Calculated properties

Within WC, zinc-blende InAs (F-43m) (remark: doubtful) is found to have a maximum zone-centre phonon frequency ω_max of the modelled cell of 214.5 cm^-1. InN (F-43m) was studied in MACE-MPA-0 (machine-learned potential), where its maximum zone-centre phonon frequency ω_max of the modelled cell equals 545.5 cm^-1. KNaTe (F-43m) was studied in PBE+D3 (remark: doubtful), where its maximum zone-centre phonon frequency ω_max of the modelled cell equals 216.8 cm^-1. Within DFT-PBE, Ti3GeO8 (Immm) is found to have a maximum zone-centre phonon frequency ω_max of the modelled cell of 772.2 cm^-1. Cu2FI (P3m1) was studied in SevenNet-0 (machine-learned potential), where its maximum zone-centre phonon frequency ω_max of the modelled cell equals 319.5 cm^-1. Within MACE-MPA-0 (machine-learned potential), BaSr3O4 (Pm-3m) is found to have a maximum zone-centre phonon frequency ω_max of the modelled cell of 281.3 cm^-1 and an alloy formation enthalpy from the Fm-3m parent compounds BaO and SrO of 40.98 meV/atom. Within DFT-PBEsol, Cd2HfSiO6 (Cm) is found to have a maximum zone-centre phonon frequency ω_max of the modelled cell of 813.9 cm^-1. Within DFT (LDA), SiGeN2O (P21) is found to have a maximum zone-centre phonon frequency ω_max of the modelled cell of 1006 cm^-1 and an alloy formation enthalpy from the Cmc21 parent compounds Si2N2O and Ge2N2O of 1.957 meV/atom.